Simulation summary

Q: What does r2SCAN+rVV10 give for the ligand transfer F* + TiBr4 → Br* + TiFBr3, which hands Br to a top La atom (originally bonded to 9 F) on (0001) surface of LaF3 (1.33 nm^2 surface supercell) (remark: not checked against measurements; other bonds change too)?
A: The reaction energy (from the separated reactants to the separated products) is -0.35 eV, the reaction energy (from the separated reactants to the adsorbed products, before desorption) is -1.70 eV and the desorption energy of the gaseous product is 1.35 eV.

Task: estimate the harmonic transition-state theory on RPBE//rev-vdW-DF2 result for Mo(C6H6)2* dissociation to Mo(C6H6)* and C6H6* on the silicon-terminated hexagonal MoSi2(10-11) surface (remark: DFT didn't follow the whole path).
Answer: log10 of the forward rate constant in s⁻¹ (200 °C) -2.6, log10 of the forward rate constant in s⁻¹ (300 °C) 0.1, log10 of the forward rate constant in s⁻¹ (400 °C) 2.0, log10 of the backward rate constant in s⁻¹ (300 °C, per site at unit coverages) -17.2 and log10 of the reaction probability per collision from the gas (300 °C) -15.2

Task: estimate the HSE06-D3(BJ)//r2SCAN+rVV10 result for the etch step (*Si)2(*SiF)SiF → the surface without it + SiF2(g) (SiF2 leaving, with its neighbour's F; biaxially strained by +2%) on F-terminated Si(100)-(2×1) (one F per dimer atom) (supercell cross-section 1.23 nm²) (remark: not checked against measurements; for the first to leave a perfect terrace).
Answer: reaction energy (to the adsorbed products, before desorption) 4.80 eV

Q: What does LAK on r2SCAN geometries give for an O atom (bonded to 2 In and 1 Zn at 2.04 to 2.18 Å) in a-In-Zn-O (cation ratio In:Zn = 2:1) (undefected host, quenched structure no. 4) (remark: such values missed their lab check; a learned potential made the glass)?
A: The quadrupole coupling C_Q of ¹⁷O is 3.63 MHz.

Task: estimate the RPBE//r2SCAN+rVV10 result for the reaction O(surface) + 2 HCl(g) → 2 Cl(surface) + H2O(g) on initially bare monoclinic WO3 (001) surface after exchanging 1.8 O nm⁻² for 2 Cl apiece (1.08 nm^2 surface supercell) (remark: not checked against measurements).
Answer: mean reaction energy (from zero up to this coverage) 0.38 eV and mean reaction energy (from 0.9 per nm² up to this coverage) 0.18 eV

Q: What does r2SCAN with HSE06 band edges give for the point defect P_N in monoclinic Al7BN8 (space group Cm) (ordered alloy structure, 2a position with a local environment of 1 B and 3 Al at distances averaging 1.83 Å, each μ fixed at its elemental reference value) (remark: not checked against measurements)?
A: The formation energy with Fermi level in mid gap is 4.14 eV and the most stable charge with Fermi level in mid gap is 0.00 e.

Q: What does rev-vdW-DF2 give for Fe_4 cluster on α-cristobalite SiO2(101) with 4.9 single silanols per nm² (adsorption only, no surface reaction) (remark: the same calculation in r2SCAN+rVV10 missed its lab check; may include a change of the surface itself; rests on an intact structure that is metastable against reacting with the surface)?
A: The energy of the heaped or upright form less the flat-lying form is -0.68 eV.

Task: estimate the ωB97M-V/SMD//B3LYP-D4 result for hydrolytic cleavage of the yttrium–oxygen bond of the Y2O3 model compound Y(OH)F(H2O)-OY(OH)2(H2O) by H2O in an aqueous medium (hydrolysis pathway, in pure water, 3 extra water molecules treated explicitly) (remark: this method missed its lab check; the change with temperature is unreliable; the metal has fewer neighbors than in many solids, so may react far more easily than its film; the metal may hold too few waters; ωB97M-V's barriers on metals are below measured ones; forms with a further bridge, which can be much lower, were left out).
Answer: Gibbs energy barrier at 80 °C (largest rise from the reactants or any minimum reached first) 38.4 kJ/mol, log10 of the Eyring rate per bond in s⁻¹ (80 °C, in pure water) 7.2, Gibbs energy barrier at 160 °C (largest rise from the reactants or any minimum reached first) 40.9 kJ/mol and log10 of the Eyring rate per bond in s⁻¹ (160 °C, in pure water) 8.0

Q: What does r2SCAN on HSE06 geometries give for the point defect Ag_Si in zincblende SiGe (space group F-43m) (an ordered alloy, charge -1, spin 1, about C3v symmetry, nucleus: Ge with 3 Si at 2.36 to 2.39 Å and 1 Ag at 2.50 Å, 2.5 Å from the atom with the most spin, mean of 3 alike) (remark: the ground state is unsure; the isotropic part lacks core polarization)?
A: The isotropic ⁷³Ge hyperfine coupling a is -29.7 MHz and the axial ⁷³Ge hyperfine coupling b (A∥ = a + 2b) is -6.72 MHz.

Task: estimate the DFT-r2SCAN result for the fluorine–vacancy pair moving on the oxygen sublattice in monoclinic ZrO2 (space group P21/c) (path: the lowest for long-range travel within one plane, charge +1) (remark: a rival form or path lies close; not checked against measurements).
Answer: migration volume (positive if pressure raises the barrier) -0.7 Å³, slope of the migration barrier with tensile biaxial strain in the (001) plane 8 meV/% and slope of the migration barrier with tensile strain under uniaxial stress along [100] -10 meV/%

Task: estimate the rev-vdW-DF2//r2SCAN+rVV10 result for the etch step (*Ge)3GeF + H2O(g) → (*Ge)3Ge(OH) + HF(g) (H2O replacing F) on Ge(111) capped by a monolayer of F, one on each topmost Ge (1.25 nm^2 surface supercell) (remark: not checked against measurements).
Answer: adsorption energy before reaction (negative if bound) -0.46 eV, reaction energy (from the separated reactants to the separated products) 0.12 eV, reaction energy (from the separated reactants to the adsorbed products, before desorption) -0.26 eV and desorption energy of the gaseous product 0.38 eV

Task: estimate the DFT-r2SCAN result for the Li_Ga-Va_O complex in beta-Ga2O3 (space group C2/m) (with the Ga site 4-coordinated by O (⟨d⟩ = 1.84 Å) and the O site 3-coordinated by Ga (⟨d⟩ = 1.91 Å), net spin moment 1 μ_B at q = +1, 0 μ_B at q = 0) (remark: the host also self-traps holes; such energies were too low in their lab check).
Answer: vertical photoionization energy (hole release from charge +1) 1.38 eV

Task: estimate the r2SCAN+rVV10 result for the point defect B_Mg in cubic Mg3CdTe4 (space group P-43m) (chemically ordered alloy) (remark: this charge state isn't settled).
Answer: Bader charge of the B atom (defect charge +1) 0.15 e and Bader charge of the B atom (defect charge -1) -0.36 e

Task: estimate the r2SCAN ΔSCF on r2SCAN+rVV10 geometries result for a Ge atom (bonded to 4 Cl, and to Ir of the surface) of intact adsorbed GeCl4 on bare Ir(111) (coverage 0.98 per nm²) (remark: not checked against measurements; partly dissociated, with a bond stretched by over 18%; a 3p hole stands in for the 3d one; at best metastable, as a reacted form is lower).
Answer: core-level Ge 3d5/2 binding-energy shift (relative to Ge bonded to 4 Cl in gaseous GeCl4, after adding the adsorbate-free surface's work function) -3.64 eV, initial-state part of the Ge 3d5/2 shift (relative to Ge bonded to 4 Cl in gaseous GeCl4, after adding the adsorbate-free surface's work function) -0.70 eV and final-state (screening) part of the Ge 3d5/2 shift (relative to Ge bonded to 4 Cl in gaseous GeCl4, after adding the adsorbate-free surface's work function) -2.94 eV

Q: What does DLPNO-CCSD(T)/CBS//B3LYP-D4 plus ωB97M-V/SMD solvation give for the aqueous cleavage of the Si-C bond of SiF3-C2H5 (a cluster model of a low-k film, as made or after a plasma) by water (3 further explicit waters, in pure water, associative path) (remark: this method missed its lab check; the change with temperature is unreliable)?
A: The log10 of the Eyring rate per bond in s⁻¹ (80 °C, in pure water) is -12.4 and the log10 of the Eyring rate per bond in s⁻¹ (160 °C, in pure water) is -9.3.

Task: estimate the DFT-HSE06 result for Li on Al's site next to Ti on Al's site in wurtzite AlN (space group P63mc) (charge +1, spin 1, about C1 symmetry, nucleus: N with 3 Al at 1.89 to 1.92 Å and 1 Li at 2.16 Å, with the most spin) (remark: the ground state is unsure).
Answer: principal ¹⁴N hyperfine value (smallest in size) -7.47 MHz, principal ¹⁴N hyperfine value (middle in size) -7.85 MHz, principal ¹⁴N hyperfine value (largest in size) 44.9 MHz and core-polarization part of the isotropic ¹⁴N hyperfine coupling -17.3 MHz

Q: What does B3LYP-D4/C-PCM give for the aqueous cleavage of the Si-N bond of SiF3-NHSi(CH3)3 (a cluster model of SiCN) by acid hydrolysis with H3O⁺ (3 further explicit waters, etchant at 1 mol/L, associative path) (remark: this method missed its lab check; probably too high, as the hydronium must stay beside the bond; ωB97M-V's Si-N barriers are far below those from measured etch rates)?
A: The Gibbs energy rise at 25 °C (between the two points that set ωB97M-V's barrier) is 50.9 kJ/mol.

Q: What does transition-state theory with Eckart tunneling on r2SCAN-D4//ωB97X-D3(BJ) give for Al(CH3)2Cl + PH3 → Al(CH3)2(PH2) + HCl (gas-phase protonolysis) (remark: the same calculation in ωB97M-V missed its lab check on rates)?
A: The log10 of the rate constant in cm³ molecule⁻¹ s⁻¹ (100 °C, high-pressure limit) is -26.8, the log10 of the rate constant in cm³ molecule⁻¹ s⁻¹ (200 °C, high-pressure limit) is -23.8, the log10 of the rate constant in cm³ molecule⁻¹ s⁻¹ (300 °C, high-pressure limit) is -21.9 and the log10 of the rate constant in cm³ molecule⁻¹ s⁻¹ (400 °C, high-pressure limit) is -20.5.

Q: What does HSE06 ΔSCF give for a C atom (bonded to 1 P at 1.81 Å and 3 Si at 1.89 to 2.03 Å; bonded to the added P; 1.3 Å into the 4H-SiC from the interface at the Si face (0001) of 4H-SiC) at a Si dangling bond (backed by three C) with P in place of the Si (charge +1; spin moment 1 μB; 0.8 Å into the 4H-SiC from the interface at the Si face (0001) of 4H-SiC) in a stack of SiO2 on the polar faces of 4H-SiC (model 3) (remark: atoms' shifts narrowly missed their lab check; one small model of the interface; the mean of any spin-split line)?
A: The core-level C 1s binding-energy shift (relative to the mean line inside the 4H-SiC without the defect) is 1.52 eV.

Q: What does DFT-PBEsol give for orthorhombic LuCu2 (space group Imma)?
A: The lattice constant a is 4.1819 Å, the lattice constant b is 6.5138 Å and the lattice constant c is 7.1482 Å.

Q: What does rev-vdW-DF2//r2SCAN+rVV10 give for the reaction Br* + H* → HBr(g) (recombinative desorption) at neighbouring atoms of two dimers in one row (Ge-Br and Sn-H) on otherwise H-covered Ge(001)-2×1 (2.56 nm² cell) (remark: not checked against measurements)?
A: The reaction energy (to the separated products) is 1.70 eV, the reaction energy (to the adsorbed products, before desorption) is 1.36 eV and the desorption energy of the gaseous product is 0.34 eV.

Q: What does finite-field PBEsol give for those unreacted As-H bonds that were held in place (6 per cell) around the step O-H* + SiMe3(NMe2) → O-SiMe3* + HNMe2 on OH/H-terminated GaAs(110) (one OH on each surface Ga, one H on each surface As) (supercell cross-section 1.4 nm²) (remark: not checked against measurements; the product may have lower forms; each bond is taken as a local mode)?
A: The summed infrared intensity of their stretches (after the step, field normal to the surface) is 11 km/mol.

Q: What does DFT-r2SCAN give for the point defect Re_Ti in rutile (TiO2) (remark: the spin is unsure)?
A: The unpaired electrons (charge +3) is 0.0, the unpaired electrons (charge +2) is 1, the unpaired electrons (charge +1) is 2, the unpaired electrons (charge 0) is 3, the unpaired electrons (charge -1) is 2 and the local moment on the Re atom (charge +2, in its PAW sphere) is 0.80 μB.

Q: What does r2SCAN+rVV10 give for one triplet O2 molecule in Al3O3N with an amorphous structure (static, min.-energy site, 1 cell, d(center–nearest atom) = 2.13 Å in pristine glass, min. contact d(O···Al) = 2.28 Å) (remark: a learned potential made the glass; bonds of the glass change; the search can miss sites where the gas takes an electron or reacts; the gas is partly an ion, which semilocal DFT favours)?
A: The harmonic wavenumber of the guest with the glass held still (highest mode) is 1450 cm-1, the harmonic wavenumber of the guest with the glass held still (2nd highest mode) is 310 cm-1, the harmonic wavenumber of the guest with the glass held still (3rd highest mode) is 280 cm-1, the harmonic wavenumber of the guest with the glass held still (4th highest mode) is 230 cm-1, the harmonic wavenumber of the guest with the glass held still (5th highest mode) is 220 cm-1 and the harmonic wavenumber of the guest with the glass held still (6th highest mode) is 170 cm-1.

Q: What does DFT-r2SCAN give for an In atom (neighbours O at 2.07, 2.11, 2.22, 2.22, 2.26 and 2.30 Å; nearest metal Ga at 3.06 Å; 2.69 Å from the defect) at interstitial H (charge +1; as a hydroxyl; nearest metals In at 2.4 Å, In at 2.6 Å, In at 2.7 Å, Ga at 2.8 Å and Ga at 2.8 Å) in amorphous In-Ga-Zn oxide (In:Ga:Zn = 4:1:1) (remark: not checked against measurements; a learned potential made the glass; includes a lasting rearrangement of the glass; without the cell's charged background, about 0.2 eV higher per unit of positive charge; with the core hole its sign may differ)?
A: The initial-state In 1s binding-energy shift (relative to its element's mean in the defect-free film) is 0.19 eV and the initial-state In 1s binding-energy shift (relative to the same atom without the defect) is 0.51 eV.

Q: What does DFT-HSE06 give for F on O's site next to a vacancy of In in bixbyite In2O3 (space group Ia-3) (on the In site with 6 O neighbours at a mean 2.19 Å, net spin 1 μB at charge +1 and 0 μB at charge 0) (remark: one charge is never the lowest (negative U); a lower electronic state was found; the host also self-traps holes; such energies were too low in their lab check)?
A: The vertical emission energy if radiative (hole capture at charge 0) is 0.47 eV.

Task: estimate the r2SCAN+rVV10 on rev-vdW-DF2 geometries result for an ordered monolayer of the sulfonic acid C4H10O3S (R-SO3H → RSO3* + ½ H2, R = butyl) on bare (111)-oriented gold surface (grafting density 3.43 molecules/nm², 1 per simulation cell) (remark: this kind of calculation missed its lab check; such changes were mostly too negative; without the herringbone reconstruction).
Answer: change in work function on coating 0.91 eV

Task: estimate the TASK result for a near-interface V_P-H defect in an Al2O3/In-terminated InP(001) stack (2.0 Å below interface 1 on the InP side, top Al2O3/cation-terminated InP(001) interface) (remark: one site in one model; one charge is only metastable; includes a wider rearrangement of the stack; the same calculation in HSE06 missed its lab check).
Answer: transition level above valence band of InP (+1/0) -0.04 eV

Task: estimate the DFT-r2SCAN result for an H interstitial near the interface of fully strained In0.5Ga0.5As on InP(001) (7.0 Å deep on the InP side of interface 1, q = +1 bonds to 1 P, q = -1 bonds to 1 In) (remark: one site in one model; shallow levels aren't counted; its depth differs with its charge).
Answer: stable charge across the gap of In0.5Ga0.5As 1 e

Q: What does rev-vdW-DF2 give for monolayer GaSe on a polar monolayer of CuBiP2Se6 (√3×√3 on 1×1 cells, rotated by 30°, the polar layer strained to fit, the polar layer's dipole away from GaSe, which lies on its side without the Cu) (remark: not checked against measurements)?
A: The valence band maximum relative to the vacuum above is -5.844 eV and the conduction band minimum relative to the vacuum above is -4.757 eV.

Task: estimate the DFT-r2SCAN result for interstitial oxygen close to the interface of m-HfO2(001) with amorphous SiO2 (monoclinic HfO2 region, 0.1 Å from interface 1, coordination changing from 1 O at q = +2 to 2 Si at q = -2) (remark: one site in one model; includes a wider rearrangement of the stack; not converged with the cell's size; its depth differs with its charge; the same calculation in HSE06 missed its lab check).
Answer: transition level above valence band of monoclinic HfO2 (-1/-2) 1.32 eV

Q: What does B3LYP-D4/C-PCM give for the third intermediate in the aqueous cleavage of the Si-N bond of Si(NH2)2-NH in the ring Si(NH2)2NH(SiH2NH)3 (a cluster model of silicon nitride) by acid hydrolysis with H3O⁺ (3 further explicit waters, etchant at 1 mol/L, associative path; at this point: adduct)?
A: The Si-N distance (bond to the leaving group) is 1.736 Å, the Si-O distance (new bond) is 1.657 Å and the angle between the new bond and the bond to the leaving group is 120 degrees.